Calculated properties

We ran MACE-MPA-0 (machine-learned potential) on AlCdCoRu (No. 99) and found that its energy of formation is -0.08 eV/atom.
We ran DFT (LDA) on Mo2VReS8 (Pmm2) (+1.2% biaxial strain in the (010) plane) and found that its density of states within about 0.4 eV of the Fermi level is 0.376 states/eV per atom.
We ran DFT (PBE) on Nb$_{2}$TaCN$_{2}$ (No. 156) (remark: doubtful: it includes the strain energy of another functional's geometry) and found that its energy of formation is -1.02 eV/atom.
When GeSi$_{2}$O$_{6}$ (No. 21) is calculated with DFT (LDA) (remark: doubtful), the hole mass (harmonic mean over directions) is 2.801 m_e.
We ran PET-OMat-S (machine-learned potential) on HfMoN2 (P-3m1) and found that its shear modulus (Hill average) is 155.1 GPa, its Young's modulus (Hill average) is 391.4 GPa, its elastic constant C11 is 411.2 GPa, its elastic constant C12 is 114.4 GPa, its elastic constant C13 is 237.5 GPa and its elastic constant C33 is 574.0 GPa.
We ran MACE-MPA-0 (machine-learned potential) on an ultrathin sheet of HfSeO and found that its mean in-plane Young's modulus of the sheet is 89.17 N/m.
When Mo$_{2}$WSi$_{6}$ (No. 21) (-4.5% uniaxial deformation along [010]) is calculated with DFT (PBEsol), the energy relative to the unstrained cell is 39.30 meV/atom and the uniaxial stress, positive in tension is -22.19 GPa.
We ran GFN1-xTB (tight binding) on ordered Sn$_{0.5}$Ge$_{0.5}$Bi$_{2}$Se$_{4}$ (No. 12) and found that its shear modulus (Hill average) is 20.17 GPa, its Young's modulus (Hill average) is 53.84 GPa and its Poisson's ratio (Hill average) is 0.334.
We ran PET-OMat-S (machine-learned potential) on ordered Mg$_{0.25}$Cd$_{0.75}$S (No. 38) (-4.5% uniaxial deformation along [001]) and found that its volume is 25.1 Å³/atom.
We ran rev-vdW-DF2 on an ultrathin sheet of ordered In$_{0.5}$Ga$_{0.5}$Se (isotropic in-plane strain of -0.75%) and found that its hole mass (harmonic mean over directions) is 3.967 m_e.
When CaF2-type platinum dialuminide is calculated with DFT (r2SCAN), the density of states within about 0.2 eV of the Fermi level is 0.374 states/eV per atom and the mean Fermi velocity is 10.39 10⁵ m/s.
We ran DFT (PBE) on CoZnO2 (Cm) (-3% biaxial strain in the (001) plane) and found that its density of states within about 0.4 eV of the Fermi level is 0.420 states/eV per atom, its spin polarisation near the Fermi level is -92.08 % and its largest spin moment on one atom is 2.342 μB.